Computed values

Q: What does HSE06 on r2SCAN geometries give for diamond (Fd-3m) with Sn on 1.56% of the C sites (2.8×10²¹ cm⁻³) (periodic array of neutral dopants, at the undoped r2SCAN lattice, no spin-orbit coupling) (remark: not checked against measurements)?
A: The energy shift on doping of the lowest component of the split conduction band minimum is -0.112 eV, the spectral weight of the lowest level of the split conduction band edge is 45 %, the change in energy on doping of the second-lowest level arising from the conduction band edge splitting is 0.028 eV and the spectral weight of the second-lowest sublevel of the split CBM is 47 %.

Q: What does r2SCAN+rVV10 give for the band of the bend of OH bonded to Ga and In (the highest in wavenumber of 3 such; one mode per cell) at the reacting site before the step O-H* + AlMe3 → O-AlMe2* + CH4 on InGaZnO₄ (amorphous, surface OH: 6.9 nm⁻²) (1.2 nm² supercell) (remark: such values missed their lab check in r2SCAN+rVV10; one small patch, and a learned potential made the glass)?
A: The harmonic wavenumber is 1052 cm^-1 and the harmonic wavenumber with deuterium substituted for hydrogen is 778 cm^-1.